DFT results

At the HSE06 level, ZrO2 (polar orthorhombic, Pca2_1) co-doped with Y on 6.25% and Gd on 6.25% of cation sites, with charge-compensating vacancies on 3.12% of the O sublattice (stress-free, Zr28Y2Gd2O62 SQS supercell, one configuration) (remark: not checked against measurements; a more distorted form of the stress-free polar phase is lower; 4f levels left out) shows a calculated energy gap (counting any defect levels) of 5.08 eV. At the LAK on r2SCAN geometries level, an H atom (of a hydroxyl; nearest O at 0.970 and 2.11 Å; its O has Zn at 2.10 Å (which has 5 O), In at 2.23 Å (5 O), Ga at 2.30 Å (4 O)) at interstitial H (charge -1; as a hydroxyl; nearest metals Zn at 2.5 Å, Ga at 2.5 Å, In at 2.7 Å, Ga at 2.8 Å and Ga at 2.8 Å) in amorphous mixed oxide of indium, gallium and zinc in the atomic proportions 2:2:1 (remark: such values missed their lab check, which had only other elements; a learned potential made the glass; metals trap two of the electrons, and in HSE06 such forms are almost never as stable as charge +1) shows a NQCC C_Q for ²H of 0.285 MHz and an asymmetry parameter η of the electric field gradient tensor of 0.06.